formula, case, theory, remark, result
reduced-density amorphous InGaZnO₄ (ρ = 5.24 g cm⁻³), "Ga atom (bonded to 4 O; 3.97 Å from the defect) at an O vacancy (charge 0; the missing O was bonded to 1 Ga and 2 Zn; nearest metals Ga at 1.4 Å, Zn at 1.6 Å, Zn at 2.4 Å, Zn at 3.2 Å and In at 3.5 Å)", DFT (r2SCAN), not checked against measurements; a learned potential made the glass; with the core hole its sign may differ, "ΔEB(Ga 1s, initial state) with respect to the pristine-film Ga average -0.12 eV; defect-induced initial-state shift in the Ga 1s binding energy of the same atom 0.05 eV"
"bare Cu(111) versus methylated amorphous SiO2 (a model of SiOCH), with 2.8 Si-CH3 and 1.4 OH per nm²", "initial uptake of bis(ethylcyclopentadienyl)ruthenium after the inhibitor butanethiol (100 Pa; a full layer wherever it stays), precursor at 10 Pa", transition-state theory on optB88-vdW//r²SCAN+rVV10 (no better than guessing on published processes), "r2SCAN+rVV10 missed its lab check on sticking probabilities; first steps on ideal surfaces, not a film's selectivity; one patch of a glass that a learned potential made; the limits are for a further step that takes 1 s or no time; the slab may have a lower form; this approach missed its lab check on selectivity; uptake on Cu(111) is rough; uptake on SiOCH may be too high", "lower estimate of log10 of the relative uptake rate, Cu(111) vs. SiOCH, at T = 150 °C -19.3; log10(uptake rate on Cu(111) / uptake rate on SiOCH) at 150 °C, upper limit -15.6"
"H-transfer step from adsorbed RuH(PF₃)₄ to the Ru(0001) surface, RuH(PF₃)₄* → Ru(PF₃)₄* + H*", -, harmonic transition-state theory on optB88-vdW//rev-vdW-DF2, "the same calculation in rev-vdW-DF2 missed its lab check on barriers; a bond is so stretched that an adsorbate may be little more than its pieces; the barrier may be too low, as DFT didn't follow the whole path", "200 °C forward rate constant, log10(k/s⁻¹) 7.9; 300 °C forward rate constant, log10(k/s⁻¹) 8.7; 400 °C forward rate constant, log10(k/s⁻¹) 9.4"
*NH₃ + *Cl → *NH₂ + *HCl on the mixed Al/Ni-terminated NiAl(110) surface, -, rev-vdW-DF2, this method missed its lab check, activation barrier with respect to the separately adsorbed reactants 1.44 eV